Calculated properties

RPBE predicts that a homoepitaxial Mo adatom at a close-packed step of Mo(110), Mg solute atoms sitting in every other site of the step edge (remark: the same calculation in r2SCAN+rVV10 missed its lab check on metal adatoms; the adatom is metastable, as it's lower once it enters or rearranges the surface; the added element's arrangement is assumed) has a step-foot adsorption energy, E_ads = E(slab+atom) − E(slab) − E(atom) of -5.246 eV.
RPBE gives a single Mo adatom at an A step (with a square microfacet) of Cu(111) (remark: the same calculation in r2SCAN+rVV10 missed its lab check on metal adatoms; the adatom is metastable, as it's lower once it enters or rearranges the surface) a step-foot adsorption energy, E_ads = E(slab+atom) − E(slab) − E(atom) of -2.756 eV.
PBEsol gives an isolated Rh adatom at an Cu-alloyed A-type step edge on Rh(111) (Cu in alternate edge sites) (remark: the same calculation in r2SCAN+rVV10 missed its lab check on metal adatoms; the added element's arrangement is assumed) a step-foot adsorption energy, E_ads = E(slab+atom) − E(slab) − E(atom) of -6.132 eV.
RPBE gives a single Ru adatom at an A step (with a square microfacet), with Zn in every third site of its edge, of Ru(0001) (remark: the same calculation in r2SCAN+rVV10 missed its lab check on metal adatoms; the adatom is metastable, as it's lower once it enters or rearranges the surface; the added element's arrangement is assumed) a step-foot adsorption energy, E_ads = E(slab+atom) − E(slab) − E(atom) of -5.713 eV.
r2SCAN+rVV10 gives a single Cu adatom at a B step (with a triangular microfacet) of fcc Co(111) (remark: this method missed its lab check on metal adatoms) a step-foot adsorption energy, E_ads = E(slab+atom) − E(slab) − E(atom) of -3.964 eV.
RPBE predicts that a lone Mo adatom at a step of Ir(100) whose edge runs along a close-packed row (remark: the same calculation in r2SCAN+rVV10 missed its lab check on metal adatoms) has a step-foot adsorption energy, E_ads = E(slab+atom) − E(slab) − E(atom) of -5.982 eV.